Calculated properties

| crystal | space group | functional | effective density of valence states at 300 K [per cm³] | distance to the next valence band of its spin [eV] | distance to the valence top of the other spin [eV] |
|---|---|---|---|---|---|
| AgF₆Pu | P3̄1c, No. 163 | r2SCAN meta-GGA | 5.1e+20 | 0.00 | 0.12 |
| Mn$_2$VO$_4$(OH) | Pnma | r²SCAN+U | 5.7e+20 | 0.00 | 0.03 |
| NaTl$_2$MnBr$_6$ | P-1 | r²SCAN+U+rVV10 | 2.1e+20 | 0.01 | 0.07 |
| KNiCoCl$_6$ | P312 | r²SCAN+U+rVV10 | 6.4e+20 | 0.00 | 0.26 |